HSE run on alpha-quartz silicon dioxide [#154], C-K pair (C(O)–K(i)), charge-state-specific ground-state geometry (remark: depends on the cell's size; not checked against measurements) finished: relaxation volume (charge +1, Fermi level at the valence band top) = 41.0 Å³, relaxation volume (charge +1, Fermi level at the conduction band bottom) = 57.8 Å³
r²SCAN run on ordered Mg0.25Zn0.75Se [#215], Sb atom occupying a Se lattice site (Sb(Se)), ordered alloy (remark: this charge state isn't settled) finished: Bader charge of the Sb atom (defect charge +1) = -0.33 e
r2SCAN+rVV10 run on perovskite SrHfO3 with 2 Gd for Sr and 1 Sr vacancy in 8 formula units, lowest arrangement found, stress-free, space group Pm (remark: not checked against measurements; 4f levels left out) finished: share of O in the valence band edge = 0.94, share of Hf in the conduction band edge = 0.78, share of Sr in the conduction band edge = 0.10, share of O in the conduction band edge = 0.08
r2SCAN+rVV10 run on hydroxylated α-Al2O3(0001), with 15.3 bridging OH per nm², band of the bend of OH bonded to two Al (the higher in wavenumber of 2 such; 2 modes per cell) at the reacting site before the step O-SiMe3* + TiCl4 → O-TiCl3* + SiMe3Cl (earlier: SiMe3(NMe2) binds at O-H and loses NMe2 as HNMe2), 1.4 nm² cell (remark: not checked against measurements) finished: infrared intensity (per cell, field normal to the surface) = 99 km/mol
r²SCAN run on amorphous InGaZnO4 cooled from the melt at 3 K/ps, O atom (bonded to 1 In, 1 Ga and 1 Zn; 2.98 Å from the defect) at an O vacancy with one H 3.6 Å away (charge -1; as H on metal; the missing O was bonded to 2 In and 1 Zn; the metals nearest to the vacant site are Zn at 1.4 Å, Ga at 1.5 Å, In at 2.4 Å, Zn at 2.9 Å and Zn at 3.5 Å) (remark: such values missed their lab check; a learned potential made the glass; metals trap two of the electrons, and in HSE06 such forms are almost never as stable as charge +1) finished: quadrupole coupling C_Q of ¹⁷O = 4.16 MHz, field-gradient asymmetry η = 0.53
r2SCAN+rVV10 run on germanium (110) surface, fully hydrogen-terminated with one H per top Ge atom, after adsorbing 4.4 H per nm², surface area of 1.36 nm² per cell (remark: a rebuilt layer, which a real surface needn't reach; from a provisional projection) finished: mean ICOHP of the intact back bonds to Ge before the modification (surface Ge bonded to 1 H of the added atoms) = -5.28 eV, mean ICOHP of the intact back bonds to Ge after the modification (surface Ge bonded to 1 H of the added atoms) = -5.32 eV
r2SCAN+rVV10 run on bare bixbyite-type Y2O3(111), top Y atom (originally bonded to 5 O) carrying 3 Cl and 1 PEt3 (the surface has 3 H on its O atoms), surface area of 1.94 nm² per cell (remark: a state may be metastable) finished: Bader charge of the Y atom = 2.15 e, total Bader charge of the ligands = -2.39 e, outward displacement of the Y atom = 0.83 Å, length of the Y atom's shortest bond to the surface = 2.15 Å, number of the Y atom's remaining bonds to the surface = 3
optB88-vdW//rev-vdW-DF2 run on Si/Ti-terminated Ti5Si3(0001) bearing a Cp adlayer, in-plane cell area 1.44 nm² (remark: not checked against measurements; the program warned about an electronic state) finished: mean formation energy per adsorbate (0.7 per nm², against CH4(g) and H2(g)) = 3.76 eV, mean formation energy per adsorbate (1.4 per nm², against CH4(g) and H2(g)) = 3.78 eV